Task: estimate the rev-vdW-DF2 result for GeSnS2 in Pma2.
Answer: mass per unit volume 4.487 g/cm3, average nearest-neighbor distance 2.522 Å, unit-cell edge length a 5.671 Å, b-axis lattice constant 5.824 Å, lattice parameter c 5.726 Å and average distance from the S site to the atoms in its nearest-neighbour shell 2.677 Å